First-principles data

Compound & Symmetry & Functional & Result \\
\hline
4Hc-TaSe2 & P63mc & r2SCAN+rVV10 & elastic modulus c$_{11}$ 166 GPa; elastic modulus c$_{12}$ 51.5 GPa; elastic modulus c$_{13}$ 9.4 GPa; elastic modulus c$_{33}$ 45.0 GPa; elastic modulus c$_{44}$ 11.3 GPa \\
Mg$_{2}$Fe$_{12}$P$_{7}$ (magnesium iron phosphide) & Pm & r2SCAN & net magnetization 0.01 μB/atom \\
La$_{2}$Ir$_{4}$Ga$_{3}$Sn intermetallic & P$\bar{4}$m2 & r2SCAN & average volume per atom 19.7 Å³/atom \\
AgHfO(AsO$_{4}$) & C2/c & r2SCAN & Ag 4d orbital occupancy per atom 9.9; occupied Ag 4d band center relative to the valence band maximum -1.27 eV; Hf 5d orbital occupancy per atom 1.7; occupied Hf 5d band center relative to the valence band maximum -4.23 eV; As 4s orbital occupancy per atom 0.5; occupied As 4s band center relative to the valence band maximum -9.77 eV \\
Tl$_{2}$ZnSiTe$_{4}$ & I$\bar{4}$2m & r2SCAN+rVV10 & in-plane electron effective mass m*$_{ab}$ 0.39 m₀; electron effective mass along c 1.1 m₀ \\
Ba$_{2}$TaN$_{3}$ (barium tantalum nitride) & Cmcm & r2SCAN & energy above hull (E$_{hull}$) 35 meV per atom; E$_{coh}$ 5.68 eV/atom; volumetric mass density 6.52 g/cm³; formation energy with SOC -1.284 eV/atom \\
silver chromium disulfide (AgCrS$_{2}$) & R3m & r2SCAN & bulk modulus K 84 GPa \\
Cd2ZnSe3 & Imm2 & r2SCAN + SOC & SOC-induced split-off energy of the valence band 0.36 eV; spin-splitting energy ΔE (VB) 0.00 meV; spin-splitting energy ΔE (CB) 0.00 meV \\
RhCu$_{3}$Al$_{6}$ intermetallic & P3m1 & r2SCAN & Fermi-level DOS projected onto Rh 4d orbitals (per eV per Rh atom) 0.17; Fermi-level DOS projected onto Cu 3d orbitals (per eV per Cu atom) 0.042; Fermi-level DOS projected onto Al 3p orbitals (per eV per Al atom) 0.16 \\
GdInBr$_{6}$ (gadolinium indium bromide) & C2 & r2SCAN+rVV10 shifted to the HSE06 gap & static refractive index n(0) 1.95; high-frequency dielectric constant 3.79; refractive index at 589 nm 2.01; birefringence in the long-wavelength limit 0.032; birefringence value (Δn) at λ = 589 nm 0.040; Abbe number 21 \\
PtAg6Au & P4/mmm & r2SCAN & unscreened Drude plasma frequency ħω_p 6.72 eV; unscreened plasma energy (minimum over polarisation directions) 6.65 eV; plasmonic quality factor −ε$_{1}$/ε$_{2}$ at 633 nm 1.5; percentage of solar radiation absorbed by an opaque slab 23 %; visible light transmittance of a 10 nm film 42 %; bandwidth of hyperbolic dispersion 0.00 eV \\
PdPt$_{4}$Zn$_{2}$ intermetallic & R$\bar{3}$m & r2SCAN & average volume per atom 14.7 Å³/atom \\
GdTa$_{4}$O$_{12}$ (gadolinium tantalum oxide) & Pm & r2SCAN & pressure derivative of the band gap 64.6 meV/GPa; theoretical hydrostatic deformation potential of the gap (dE_g/dlnV) -7.45 eV; logarithmic derivative of the magnetic moment with respect to volume 0.09; bulk modulus −V(∂P/∂V) 115 GPa \\
Gd$_{2}$SCl$_{4}$ & C2/c & r2SCAN shifted to the HSE06 gap & static refractive index n(0) 2.00; high-frequency dielectric constant 4.02; refractive index at 589 nm 2.05; birefringence in the long-wavelength limit 0.055; birefringence value (Δn) at λ = 589 nm 0.062; Abbe number 32 \\
Sr$_{3}$Al$_{2}$O$_{5}$Cl$_{2}$ & P2$_{1}$2$_{1}$2$_{1}$ & r2SCAN & first-neighbor distance r(Al–O) 1.73 angstrom; first-neighbor distance r(Sr–O) 2.43 angstrom; first-neighbor distance r(O–Cl) 3.01 angstrom \\
Ag$_{4}$Au$_{3}$In$_{2}$ intermetallic & P$\bar{1}$ & r2SCAN & theoretical bandgap energy 0.00 eV \\
CsBC$_{3}$BrF$_{9}$ & P2$_{1}$3 & r2SCAN & Pugh ratio (K/G) 2.14; longitudinal elastic wave velocity (v$_{l}$) 2.13 km/s; transverse speed of sound 1.14 km/s; mean acoustic wave velocity 1.28 km/s; Debye temperature 151 K; minimum lattice thermal conductivity 0.39 W/(m K) \\
calcium hydroxide chloride (Ca(OH)Cl) & P3m1 & r2SCAN + SOC & r²SCAN energy gap with spin-orbit interaction 5.95 eV \\
Nd$_{2}$Mo$_{2}$O$_{7}$ (neodymium molybdenum oxide) & I4$_{1}$/a & r2SCAN+U & shear modulus of elasticity 86.1 GPa; E 225 GPa; Poisson's ratio (μ) 0.30; volumetric mass density 6.76 g/cm³; bulk modulus −V(∂P/∂V) 191 GPa; universal anisotropy index A^U 0.00 \\
GdAg$_{2}$In intermetallic & Fm$\bar{3}$m & r2SCAN & mean atoms-in-molecules (AIM) charge on Gd 1.51 e; mean atoms-in-molecules (AIM) charge on Ag -0.70 e; mean atoms-in-molecules (AIM) charge on In -0.11 e \\
bismuth scandium oxide (BiScO$_{3}$) & R3m & r2SCAN & pressure derivative of the band gap -19.7 meV/GPa; theoretical hydrostatic deformation potential of the gap (dE_g/dlnV) 1.73 eV; theoretical direct-gap volume deformation potential a$_{V}$ 2.05 eV; bulk modulus −V(∂P/∂V) 88.0 GPa \\
CeSbTe & Pnma & r2SCAN+rVV10 & E$_{F}$-referenced center of mass of the occupied Sb 5p partial DOS -2.68 eV; Te 5s orbital occupancy per atom 1.7; E$_{F}$-referenced center of mass of the occupied Te 5s partial DOS -10.77 eV; Te 5p orbital occupancy per atom 4.4; E$_{F}$-referenced center of mass of the occupied Te 5p partial DOS -2.42 eV \\
CdIn$_{6}$Cl$_{8}$ (cadmium indium chloride) & R$\bar{3}$ & r2SCAN+rVV10 shifted to the HSE06 gap & ordinary index n$_{o}$ at 589 nm (E ⊥ c) 2.33; c-axis refractive index at 589 nm 2.46 \\
Cs2ThMo3O12 & Pnnm & r2SCAN & conduction-band density-of-states effective mass 12 m₀; effective density of states for electrons at room temperature 1.1e+21 cm^-3; energy offset of the second conduction band from the first 0.00 eV; hole effective mass 34 m₀; hole density-of-states effective mass 15 m₀; 300 K effective density of valence-band states N$_{V}$ 1.5e+21 cm^-3 \\